MgBeSe2 [P3m1] by PET-OMAD-S (machine-learned potential) → G_Hill 26.41 GPa, Young's modulus E in the Hill approximation 68.58 GPa, elastic stiffness c11 89.16 GPa, elastic stiffness c12 39.51 GPa, elastic stiffness c13 31.22 GPa, elastic stiffness c33 132.8 GPa
RbYS2 [No. 166], (0001)-plane biaxial strain: -3% by GGA-PBEsol → G_Hill 30.89 GPa, Young's modulus E in the Hill approximation 77.91 GPa, elastic stiffness c11 101.8 GPa, elastic stiffness c12 31.55 GPa, elastic stiffness c13 30.84 GPa